Computed values

With DFT (r2SCAN), we obtain for a substitutional Al impurity at the Co site (Al_Co) in L12 CoPt3 (1 in every 8 substituted) a near-Fermi-level density of states (DOS, window half-width ≈ 0.4 eV) of 0.773 states/eV per atom, a spin polarization near EF of -16.08 %, a total magnetization of the cell of 19.4 μB and a maximum local spin moment of 2.237 μB.